Calculated properties

| Compound | Case | Method | Remark | Result |
|---|---|---|---|---|
| methylated amorphous SiO₂ with 2.8 Si-CH₃/nm² and 1.4 OH/nm² (model of SiOCH) | reaction [C4H10O3Si]H* + Ru(EtCp)2 → [C4H10O3Si]Ru(EtCp)* + EtCpH (Ru(EtCp)2 = bis(ethylcyclopentadienyl)ruthenium) at a full inhibitor layer of butyltrihydroxysilane (bound by Si(nBu)(OH)3 → SiC4H11O3* + H*; 2.8 per nm²), 1.45 nm² cell, gas at 10 Pa | transition-state theory on HSE06-D3(BJ)//r2SCAN+rVV10 | not checked against measurements; one patch of a glass that a learned potential made; the slab may have a lower form; with estimated vibrations | Arrhenius activation energy of the reaction from the adsorbed state at 250 °C 2.56 eV; log10 of the forward rate constant from the adsorbed state (s⁻¹) at 250 °C -11.4; log10 of the rate constant of the reverse reaction in s⁻¹ at 250 °C 5.7; −kB d ln k_des/d(1/T) of the gaseous product at 250 °C 1.28 eV; 250 °C desorption rate constant of the gaseous product, as log10(k/s⁻¹) 6.9; base-10 logarithm of the reactive sticking coefficient, 250 °C -22.9 |
| clean W(110) surface | reaction [C6H13S]* + Mo(CO)6 → [C6H13S]Mo(CO)5* + CO at a full inhibitor layer of hexanethiol (bound by HexSH → C6H13S* + ½ H2; 6.1 per nm²), 1.48 nm² cell, gas at 10 Pa | transition-state theory on r2SCAN+rVV10 | not checked against measurements; a higher saddle may lie on the way; from a constrained structure, not a true saddle; the top may be a constrained point on the way into the layer; with estimated vibrations | Arrhenius activation energy of the reaction from the adsorbed state at 250 °C 2.03 eV; log₁₀ of the Arrhenius prefactor for the surface reaction starting from the adsorbed state, in s⁻¹, at 250 °C 10.0; log10 of the forward rate constant from the adsorbed state (s⁻¹) at 250 °C -9.6; log10 of the rate constant of the reverse reaction in s⁻¹ at 250 °C 7.8; base-10 logarithm of the reactive sticking coefficient, 250 °C -24.4 |
| a-Si₃N₄ with 4.3 NH₂/nm² and 4.3 NH/nm² | reaction N-H* + Ru(EtCp)(NC4H4) → N-Ru(EtCp)* + pyrrole (Ru(EtCp)(NC4H4) = (ethylcyclopentadienyl)(pyrrolyl)ruthenium) at a full inhibitor layer of acetylacetone (enol) (bound by Hacac + NH2* → C5H7O2* + NH3; 3.4 per nm²), 1.16 nm² cell, gas at 10 Pa | transition-state theory on optB88-vdW//r2SCAN+rVV10 | not checked against measurements; from a constrained structure, not a true saddle; its edge-sharing tetrahedra may be unusually reactive; one patch of a glass that a learned potential made; the slab has a lower form; with estimated vibrations | Arrhenius activation energy of the reaction from the adsorbed state at 250 °C 5.75 eV; log10 of the forward rate constant from the adsorbed state (s⁻¹) at 250 °C -43.1; base-10 logarithm of the reactive sticking coefficient, 250 °C -53.5 |
| clean Ru(0001) surface | reaction Ru(tmm)(CO)3 → C7H5O3Ru* + H* (by C-H scission; Ru(tmm)(CO)3 = tricarbonyl(trimethylenemethane)ruthenium) at a full inhibitor layer of 3-hexyne (bound by hexyne → C6H9* + ½ H2; 3.2 per nm²), 1.57 nm² cell, gas at 10 Pa | transition-state theory on rev-vdW-DF2//r2SCAN+rVV10 | not checked against measurements; the inhibitors move aside, over an unknown barrier; with estimated vibrations | Arrhenius activation energy of the reaction from the adsorbed state at 250 °C 1.91 eV; log10 of the forward rate constant from the adsorbed state (s⁻¹) at 250 °C -6.0; log10 of the rate constant of the reverse reaction in s⁻¹ at 250 °C 4.6; base-10 logarithm of the reactive sticking coefficient, 250 °C -21.3 |
| a-Al₂O₃ with a surface OH coverage of 7.2 per nm² | reaction O-H* + SiMe2(nOct)(NMe2) → O-SiMe2(nOct)* + HNMe2 (SiMe2(nOct)(NMe2) = (dimethylamino)dimethyl(octyl)silane), 2.22 nm² cell, gas at 10 Pa | transition-state theory on ωB97M-V//r2SCAN+rVV10 | r2SCAN+rVV10 missed its lab check on sticking probabilities; a lower path may exist; crowded by its periodic images; one patch of a glass that a learned potential made; the slab has a lower form | Arrhenius activation energy of the reaction from the adsorbed state at 250 °C 1.34 eV; log10 of the forward rate constant from the adsorbed state (s⁻¹) at 250 °C 0.1 |